DFT results

At the HSE level, Pb3GeSe4 [I4/mmm, #139] shows a calculated bandgap energy of 0.5 eV.
According to M05, Mg3BeS2Se2 [R3m, #160] (under biaxial strain of -0.75% in the (10-10) plane) has a calculated bandgap energy of 4.9 eV.
According to LDA, intermetallic MnFeHfSn2 [I-4m2, #119] has a calculated bandgap energy of 0.0 eV.
At the HSE level, chalcopyrite InLiSe2 shows a calculated bandgap energy of 2.6 eV. Experiment gives InLiSe2 (Pna21) a band gap of 2.86 eV.
According to GW (G₀W₀@HSE06), Ca2MnSe3 (calcium manganese selenide) [Cmcm, #63] (ferromagnetic) has a calculated bandgap energy of 3.0 eV.
According to HSE06+D3(BJ), Al2B4N3As3 [Amm2, #38] (with the lattice vectors of Ga2B4N3As3) has a calculated bandgap energy of 0.9 eV.
At the HSE level, SmCoGe (samarium cobalt germanide) [P4/nmm, #129] shows a calculated bandgap energy of 0.0 eV.
At the HSE06+D3(BJ) level, Zr2HfS2Se4 [P3m1, #156] shows a calculated bandgap energy of 1.0 eV.
According to HSE, InGaO3 (indium gallium oxide) [P6_1, #169] (uniaxial strain ∥ [0001]: -3%) has a calculated bandgap energy of 3.7 eV. Experiment gives unstrained InGaO3 (β-Ga2O3 type, C2/m) a band gap of 3.3 eV (approximate).
At the HSE06+D3 level, TiP2O6F2 [P-3, #147] (under an applied pressure of 1 GPa) shows a calculated bandgap energy of 4.6 eV.
At the HSE level, WTaTe4 [Cmm2] shows a calculated bandgap energy of 0.0 eV.
According to GGA-PBEsol, W4ReMo3Sn4 [Amm2] (-0.75% biaxial strain in the (100) plane) has a calculated bandgap energy of 0.0 eV.